Simulation summary

When PbTe (Fm-3m) is measured, the electron affinity is 4.7 eV. According to GGA-PBEsol, the (11-20) surface of PbTe [P63/mmc] (9.0 Å film) has an electron affinity χ of 3.92 eV.
At the HISS+SOC level, a two-dimensional (2D) nanosheet of MgPb₂I₆ [C2/m] (2-layer) shows an electron affinity χ of 4.03 eV.
At the r²SCAN level, a Sb-on-Hf substitution in a sheet of HfZr₂S₆ (on 1 of 4 sublattice sites) shows an electron affinity χ of 6.18 eV.
According to GGA-PBEsol, the (001) CsHg₂GaSe₄ surface [I222] (13.7 Å thin film) has an electron affinity χ of 4.09 eV.
According to HSE06+D3(BJ), a two-dimensional (2D) nanosheet of BiTe₂ [C2/m] (3-layer) has an electron affinity χ of 3.82 eV.
At the HSE level, the (001) Cs₂CaF₄ surface [I4/mmm] (22.1 Å thin film) shows an electron affinity χ of 0.42 eV.
According to HSE06+D3, a two-dimensional (2D) nanosheet of SnPt₂S₂Se₄ [C2/m] (1 ML) has an electron affinity χ of 4.25 eV.
According to GGA-PBEsol, the (112̄0) Ca₂Au₂AsSb surface [P3m1] (6.8 Å thin film) has an electron affinity χ of 3.49 eV.
According to HSE, the (112̄0) SnGeSiO₆ surface [P312] (4.8 Å thin film) has an electron affinity χ of 5.49 eV.
At the rev-vdW-DF2 level, the (112̄0) In₂Ga₃PSb₄ surface [R3m] (6.5 Å thin film) shows an electron affinity χ of 4.56 eV.
At the SCAN+rVV10 level, a (101̄0)-oriented film of baria (~8 Å thick, outermost Ba replaced by Ca) shows an electron affinity χ of 1.90 eV.
According to LDA, the (11-20) surface of Li4ZnN2 [R-3m] (9.0 Å film) has an electron affinity χ of 2.93 eV.
According to mBEEF, a two-dimensional (2D) nanosheet of LuInI₆ [C2] (2-layer) has an electron affinity χ of 4.73 eV.
At the LDA level, the (110) CsNaMgO₂ surface [C2/c] (10.0 Å thin film) shows an electron affinity χ of 1.06 eV.
According to PBEsol+D3(BJ), the (010) Cs₂PbSbH surface [P2₁/m] (11.6 Å thin film) has an electron affinity χ of 2.20 eV.
At the GGA-PBEsol level, the (010) CuCd₂GaS₄ surface [Cm] (3.9 Å thin film) shows an electron affinity χ of 3.74 eV.
According to HSE, the (110) surface of PdCrO4 [I41md] (4.5 Å film) (remark: doubtful: this k-mesh is coarse for a metal) has an electron affinity χ of 5.77 eV.
At the HSE06+D3 level, a two-dimensional (2D) nanosheet of In₂Ga₂S₃Se [Cm] (1 ML) (remark: doubtful) shows an electron affinity χ of 3.94 eV.
According to GGA-PBEsol, the (010) BaZn₂Sb₂ surface [Pnma] (4.5 Å thin film) has an electron affinity χ of 3.24 eV.
According to HISS, the (010) Ag₂HgSiSeTe₃ surface [Cm] (13.1 Å thin film) has an electron affinity χ of 4.35 eV.
At the r²SCAN level, a two-dimensional (2D) nanosheet of In₆Ga₂TeSe₇ (remark: doubtful) shows an electron affinity χ of 4.11 eV.
At the r²SCAN+SOC level, the (010) CsTlTeSe₂ surface [C2/m] (8.1 Å thin film) shows an electron affinity χ of 3.63 eV.
According to GGA-PBEsol, the (11-20) surface of HgZn4S2Te3 [R3m] (6.2 Å film) has an electron affinity χ of 3.83 eV.
According to rev-vdW-DF2, the (110) SnGeO₄ surface [I4₁md] (9.2 Å thin film) has an electron affinity χ of 6.34 eV.